{"formula": "Al₂GeSe", "sg": "I-42d, #122", "xc": "PBEsol", "hole effective mass (harmonic mean over directions) [mₑ]": 0.521, "polycrystalline shear modulus in the Voigt-Reuss-Hill approximation [GPa]": 30.44, "isotropic Young's modulus in the Voigt–Reuss–Hill (VRH) scheme [GPa]": 78.19, "C11 [GPa]": 85.64, "C12 [GPa]": 49.09}
{"formula": "bismuth niobate", "sg": "C2/c, #15", "xc": "r²SCAN+D3(BJ)-ATM", "hole effective mass (harmonic mean over directions) [mₑ]": 0.735}
{"formula": "BaSn₅Te₆", "sg": "C2/m, #12", "xc": "r2SCAN", "hole effective mass (harmonic mean over directions) [mₑ]": 0.105}
{"formula": "trigonal potassium hexahydridosilicate", "xc": "PBEsol", "hole effective mass (harmonic mean over directions) [mₑ]": 0.840, "polycrystalline shear modulus in the Voigt-Reuss-Hill approximation [GPa]": 14.43, "isotropic Young's modulus in the Voigt–Reuss–Hill (VRH) scheme [GPa]": 35.19, "C11 [GPa]": 56.05, "C12 [GPa]": 12.58}
{"formula": "CaMg₃O₁₂", "sg": "C2, #5", "xc": "r2SCAN", "hole effective mass (harmonic mean over directions) [mₑ]": 2.502, "enthalpy of mixing ΔH_mix from the Aea2 end members CaO₃ and MgO₃ [meV atom⁻¹]": -6.033}
{"formula": "BeHg3TeS3", "sg": "Amm2", "xc": "mBEEF", "hole effective mass (harmonic mean over directions) [mₑ]": 0.152, "enthalpy of mixing ΔH_mix from the Amm2 end members BeHg₃Te₄ and BeHg₃S₄ [meV atom⁻¹]": -12.88}
{"formula": "Ba3AsPS8", "sg": "P3m1", "xc": "rSCAN", "hole effective mass (harmonic mean over directions) [mₑ]": 0.817, "median optical excitation energy [eV]": 6.661}
{"formula": "ordered Al₀.₅In₁.₅O₃", "sg": "Cm, #8", "xc": "mBJ", "hole effective mass (harmonic mean over directions) [mₑ]": 1.592}
{"formula": "Mg₃BeC₄N₈", "sg": "I222, #23", "xc": "r2SCAN", "remark": "doubtful", "hole effective mass (harmonic mean over directions) [mₑ]": 1.387}
{"formula": "Ra₂Na₃AgSi₂S₈", "sg": "P2, #3", "xc": "PBEsol", "hole effective mass (harmonic mean over directions) [mₑ]": 1.154, "median optical excitation energy [eV]": 6.270, "enthalpy of mixing ΔH_mix from the I222 end members RaAg₂SiS₄ and RaNa₂SiS₄ [meV atom⁻¹]": 0.774}
{"formula": "silicon monoselenide", "sg": "Cmc2₁, #36", "case": "nanosheet, 2 layers", "xc": "r²SCAN+D4", "hole effective mass (harmonic mean over directions) [mₑ]": 1.018}
{"formula": "LaAlTa₂O₈", "sg": "P2, #3", "xc": "HSE06", "remark": "doubtful", "hole effective mass (harmonic mean over directions) [mₑ]": 2.175}
{"formula": "InGa4AlN6", "sg": "P3", "xc": "r2SCAN", "hole effective mass (harmonic mean over directions) [mₑ]": 0.464}
{"formula": "ZrPt₄S₅Se₅", "sg": "Cm, #8", "xc": "r²SCAN+D3(BJ)", "hole effective mass (harmonic mean over directions) [mₑ]": 2.964}
{"formula": "BaSrSn₄O₆", "sg": "Amm2, #38", "xc": "r2SCAN", "hole effective mass (harmonic mean over directions) [mₑ]": 0.309}
{"formula": "BeCd2SeTe2", "sg": "I-4m2", "xc": "rev-vdW-DF2", "hole effective mass (harmonic mean over directions) [mₑ]": 0.206}